Calculated properties

| compound | space group | functional | result |
|---|---|---|---|
| C7H13O8N | P1 | r2SCAN+rVV10 | B/G 2.88; longitudinal elastic wave velocity (v_l) 4.51 km/s; shear sound velocity 2.20 km/s; mean acoustic wave velocity 2.47 km/s; Debye temperature (Θ_D) 361 K; glass limit of κ_lat 1.2 W/mK |
| Ta3WMn8 | P1 | r2SCAN | magnetisation μ_0M 0.11 T; spin polarization P at the Fermi energy 22 % |